DFT results

r²SCAN run on Hf2NbAu (P4/mmm) finished: lattice parameter a = 3.411 Å, c = 6.698 Å, mass per unit volume = 13.78 g/cm^3, mean NN distance = 2.926 Å, average distance between Hf and its 14 nearest neighbours = 3.131 Å
WC run on monoclinic RbC2N2Br (C2/m), biaxial ε∥ = -1.5%, (001) plane finished: volume per atom = 28.6 Å³/atom
PBEsol run on monoclinic silver indium gallium oxide (Ag3InGa2O6) (C2/m) finished: me* = 0.31 m₀
HSE06 run on cubic cesium lithium aluminum chloride (Cs2LiAlCl6) (Fm-3m), +2.25% biaxial strain parallel to (111), zero out-of-plane strain finished: mean NN distance = 2.655 Å, distance from aluminum to the closest atom in its first coordination shell = 2.362 Å, distance from aluminum to the furthest atom in its first coordination sphere = 2.362 Å
HSEsol+SOC run on orthorhombic intermetallic PdAuAgIn (Pmmm), in the PdAuCuIn lattice finished: computed energy gap = 0.00 eV
PBEsol run on MgZnSnO4 (Imma) finished: Debye temperature from elastic constants = 522.0 K
PBEsol run on La5YAu4Cd2 (I4mm) finished: wavenumber of the lowest-lying optical phonon at the Brillouin zone centre (negative if imaginary) = 15.82 cm^-1
r²SCAN run on rhombohedral zinc aluminum bismuth oxide (Zn2AlBiO6) (R3), biaxial ε∥ = -3%, (11-20) plane finished: wavenumber of the lowest-lying optical phonon at the Brillouin zone centre (negative if imaginary) = 132.1 cm^-1, mean clamped-ion dielectric constant = 4.919, directionally averaged long-wavelength refractive index = 2.218
r²SCAN run on orthorhombic intermetallic Pd3Cu5 (Cmmm), uniaxial strain ∥ [001]: +2.4% finished: DOS within ~0.2 eV of EF = 0.350 states/eV per atom, energy relative to the unstrained structure = 1.091 meV/atom, longitudinal stress in uniaxial tension (+) or compression (−) = 1.030 GPa
LAK run on NaLaIn2Br6 (R3) (remark: doubtful) finished: hole effective mass (harmonic mean over directions) = 3.807 m₀
rigid-ion Morse (force field) run on SiGeO4 (Cc), +0.8% biaxial strain in the (001) plane (remark: doubtful) finished: mean biaxial stress (tension positive) = 1.756 GPa
HISS+SOC run on hexagonal intermetallic InCu3 (P-6m2) finished: volume per atom = 15.0 Å³/atom
HSE03 run on Cd4LaY (F-43m), on the lattice of Mg4LaY finished: computed energy gap = 0.00 eV
PBEsol run on IrAsTe (Pmn21), +2% biaxial strain in the (100) plane, other dimensions held finished: energy relative to the unstrained structure = 16.15 meV/atom, mean biaxial stress (tension positive) = 6.080 GPa
PBEsol run on OsSi4P4 (P1), +3% uniaxial strain along [010] (remark: without LO-TO splitting) finished: maximum zone-center phonon frequency (no LO-TO splitting) = 508 cm^-1
HISS run on beta-Mg2P2O7 (C2/m) finished: wavenumber of the lowest-lying optical phonon at the Brillouin zone centre (negative if imaginary) = 92.50 cm^-1